DFT results

Task: estimate the hybrid DFT (HSE06) result for the point defect Zn_{Te}^× (site 6 of 7) in monoclinic Zn7CdSeTe7 in Pm, #6 (cell size N_atoms = 32).
Answer: calculated widest gap near the Fermi level 0.294 eV and calculated gap between filled and empty levels 0.294 eV

Q: What does DSH give for ScSi2TaO8 in I-4?
A: The calculated widest gap near the Fermi level is 6.468 eV and the calculated gap between filled and empty levels is 6.468 eV.

Q: What does AM05 give for the point defect Si_{Ru}^× in tetragonal RuSrSi3 in I4mm, #107 (cell size N_atoms = 25)?
A: The density of states within about 0.4 eV of the Fermi level is 0.395 states/eV per atom.

Q: What does HSEsol give for the (0 1 0) surface plane of monoclinic Cu7Co in P21/m, #11 (3.7 Å thick film) (remark: doubtful: the result may owe much to the strain of another method's geometry)?
A: The magnetic moment is 0.28 μB/atom.

Q: What does N12-SX give for the (100) surface of In4AlAs5 in I-4 (19.0 Å film)?
A: The ionization potential is 4.80 eV.

Q: What does sX-LDA give for the (110) surface of LiTlSe2 in I-42d (10.5 Å film)?
A: The ionization potential is 6.54 eV.

Q: What does DFT (r2SCAN) give for the (11-20) surface of Ga2Al3As2Sb3 in R3m (8.4 Å film)?
A: The mean distance to the nearest neighbour is 2.541 Å, the distance between the film's outermost nuclei is 7.228 Å and the shortest distance between two atoms is 2.417 Å.

Task: estimate the DFT (r2SCAN) result for the (11-20) surface of HfAuIn in P-6m2 (4.7 Å film).
Answer: mean distance to the nearest neighbour 2.894 Å, distance between the film's outermost nuclei 3.288 Å and shortest distance between two atoms 2.884 Å